{"formula": "Y3Fe2B2N3", "sg": "I4/mmm, No. 139", "case": "ferromagnetically ordered", "xc": "MS1", "density of states within about 0.2 eV of the Fermi level [states/eV per atom]": 0.234, "spin polarisation near the Fermi level [%]": -10.54, "largest spin moment on one atom [μB]": 1.557}
{"formula": "rock-salt mercury sulfide", "sg": "Fm-3m, No. 225", "xc": "rev-vdW-DF2", "density of states within about 0.2 eV of the Fermi level [states/eV per atom]": 0.491, "mean Fermi velocity [10⁵ m/s]": 5.491, "shear modulus (Hill average) [GPa]": 19.76, "Young's modulus (Hill average) [GPa]": 54.42, "energy relative to the P3221 structure [meV/atom]": 111.3, "Poisson's ratio (Hill average)": 0.377}
{"formula": "TiPt3Al5", "sg": "Imm2", "xc": "WC", "density of states within about 0.2 eV of the Fermi level [states/eV per atom]": 0.594}
{"formula": "Pd5Ni", "sg": "C2/m, No. 12", "xc": "PBEsol", "density of states within about 0.2 eV of the Fermi level [states/eV per atom]": 1.669, "spin polarisation near the Fermi level [%]": -53.80, "largest spin moment on one atom [μB]": 0.981}
{"formula": "RuCoPbO6", "sg": "P312, No. 149", "xc": "r2SCAN", "density of states within about 0.2 eV of the Fermi level [states/eV per atom]": 0.288, "spin polarisation near the Fermi level [%]": 77.10, "largest spin moment on one atom [μB]": 1.145}
{"formula": "TaRuCo2", "sg": "I4/mmm, No. 139", "xc": "PBEsol", "density of states within about 0.2 eV of the Fermi level [states/eV per atom]": 0.837, "mean Fermi velocity [10⁵ m/s]": 2.960}
{"formula": "AuCu2GaS4", "sg": "I-42m, No. 121", "case": "(001) biaxial strain, ε = +2%", "xc": "optB88-vdW", "density of states within about 0.2 eV of the Fermi level [states/eV per atom]": 0.646}
{"formula": "CsCl-type yttrium antimonide", "sg": "Pm-3m, No. 221", "xc": "LDA", "density of states within about 0.2 eV of the Fermi level [states/eV per atom]": 0.881}
{"formula": "NbPtS2Se2", "sg": "Pm, No. 6", "case": "at p = 2 GPa", "xc": "OFR2", "density of states within about 0.2 eV of the Fermi level [states/eV per atom]": 0.499}
{"formula": "CdSnBi2", "sg": "Fm-3m, No. 225", "case": "at p = 1.5 GPa", "xc": "HSEsol", "density of states within about 0.2 eV of the Fermi level [states/eV per atom]": 0.501, "mean Fermi velocity [10⁵ m/s]": 9.805}
{"formula": "MgTaO3", "sg": "Cmcm, No. 63", "xc": "r2SCAN", "density of states within about 0.2 eV of the Fermi level [states/eV per atom]": 0.136}
{"formula": "Pd3Sn", "sg": "Fm-3m, No. 225", "case": "fixed Cu3Sn cell", "xc": "LDA", "density of states within about 0.2 eV of the Fermi level [states/eV per atom]": 0.348, "mean Fermi velocity [10⁵ m/s]": 9.596}
{"formula": "Sr2Pd3ZnGe4", "sg": "P-4m2, No. 115", "case": "ε_[001] = -1%, uniaxial", "xc": "PBEsol", "density of states within about 0.2 eV of the Fermi level [states/eV per atom]": 0.436, "energy relative to the unstrained cell [meV/atom]": 0.282, "uniaxial stress, positive in tension [GPa]": -0.700}
{"formula": "rutile vanadium dioxide", "case": "under uniaxial strain of +2.4% in the [110] direction, other dimensions fixed", "xc": "OFR2", "density of states within about 0.2 eV of the Fermi level [states/eV per atom]": 0.497, "spin polarisation near the Fermi level [%]": 99.90, "largest spin moment on one atom [μB]": 1.118}
{"formula": "Ir2Ni4Sn2C", "sg": "P4/mmm, No. 123", "xc": "PBEsol", "density of states within about 0.2 eV of the Fermi level [states/eV per atom]": 0.643}
{"formula": "Mg5Cd", "sg": "Amm2, No. 38", "case": "fixed Mg5In cell", "xc": "r2SCAN", "density of states within about 0.2 eV of the Fermi level [states/eV per atom]": 0.332, "shear modulus (Hill average) [GPa]": 20.69, "Young's modulus (Hill average) [GPa]": 52.43, "Poisson's ratio (Hill average)": 0.267, "longitudinal speed of sound in a polycrystal [km/s]": 4.768, "transverse speed of sound in a polycrystal [km/s]": 2.688}
{"formula": "V6MoFe", "sg": "P4/mmm, No. 123", "case": "(001) biaxial strain, ε = +2.4%", "xc": "PBEsol", "density of states within about 0.2 eV of the Fermi level [states/eV per atom]": 1.016, "energy relative to the unstrained cell [meV/atom]": 16.54, "mean in-plane stress, positive in tension [GPa]": 8.535}
{"formula": "ZrNi2Cu", "sg": "I4/mmm", "xc": "MS0", "density of states within about 0.2 eV of the Fermi level [states/eV per atom]": 0.385, "mean Fermi velocity [10⁵ m/s]": 4.752}
{"formula": "VNi2Al", "sg": "P4/mmm, No. 123", "xc": "r2SCAN", "density of states within about 0.2 eV of the Fermi level [states/eV per atom]": 0.888, "mean Fermi velocity [10⁵ m/s]": 3.290}
{"formula": "VRh", "sg": "Cmmm, No. 65", "case": "ε_[010] = -2.25%, uniaxial", "xc": "r2SCAN", "density of states within about 0.2 eV of the Fermi level [states/eV per atom]": 0.658, "mean Fermi velocity [10⁵ m/s]": 2.967, "energy relative to the unstrained cell [meV/atom]": 5.726, "uniaxial stress, positive in tension [GPa]": -5.760}
{"formula": "CaPdAl6", "sg": "P4/mmm, No. 123", "xc": "r2SCAN", "density of states within about 0.2 eV of the Fermi level [states/eV per atom]": 0.282}
{"formula": "Fe4PtNi", "sg": "P6/mmm, No. 191", "xc": "PBEsol+SOC", "density of states within about 0.2 eV of the Fermi level [states/eV per atom]": 1.241, "largest spin moment on one atom [μB]": 1.840, "largest orbital moment on one atom, in size [μB]": 0.043}
{"formula": "Sr2ZrIrO6", "sg": "C2/m, No. 12", "xc": "r2SCAN+D3(BJ)", "density of states within about 0.2 eV of the Fermi level [states/eV per atom]": 0.341, "spin polarisation near the Fermi level [%]": -90.67, "largest spin moment on one atom [μB]": 0.523}
{"formula": "Ti6SnBi2", "sg": "P-62m, No. 189", "xc": "mBEEF", "remark": "doubtful: the average over energy may be far from the value at the Fermi level itself, and can even change the other way", "density of states within about 0.2 eV of the Fermi level [states/eV per atom]": 0.798}
{"formula": "Ta7Ru", "sg": "I4/mmm", "xc": "r2SCAN+SOC", "density of states within about 0.2 eV of the Fermi level [states/eV per atom]": 0.841}
{"formula": "Co2Pt2Ni3", "sg": "C2/m, No. 12", "xc": "PBEsol+SOC", "density of states within about 0.2 eV of the Fermi level [states/eV per atom]": 1.123, "largest spin moment on one atom [μB]": 1.753, "largest orbital moment on one atom, in size [μB]": 0.082}
{"formula": "Mn3Fe3Co2Ni2", "sg": "P4mm, No. 99", "case": "(001) biaxial strain, ε = -2.25%", "xc": "optB88-vdW", "remark": "doubtful", "density of states within about 0.2 eV of the Fermi level [states/eV per atom]": 1.342, "spin polarisation near the Fermi level [%]": 12.27, "largest spin moment on one atom [μB]": 2.132}
{"formula": "MnP-type zirconium monotelluride", "case": "at p = 1 GPa", "xc": "PBEsol", "density of states within about 0.2 eV of the Fermi level [states/eV per atom]": 0.405}
{"formula": "MoMnFeZn", "sg": "F-43m, No. 216", "xc": "rVV10", "density of states within about 0.2 eV of the Fermi level [states/eV per atom]": 0.959, "mean Fermi velocity [10⁵ m/s]": 1.835, "spin polarisation near the Fermi level [%]": -75.90, "largest spin moment on one atom [μB]": 0.689}
{"formula": "Ru4Cu3Al3", "sg": "Cm, No. 8", "xc": "PBEsol", "density of states within about 0.2 eV of the Fermi level [states/eV per atom]": 0.868}
{"formula": "PtHg8", "sg": "I4/mmm, No. 139", "xc": "r2SCAN", "density of states within about 0.2 eV of the Fermi level [states/eV per atom]": 0.419}
{"formula": "TiCoSi", "sg": "P-62m, No. 189", "xc": "TM", "density of states within about 0.2 eV of the Fermi level [states/eV per atom]": 0.695}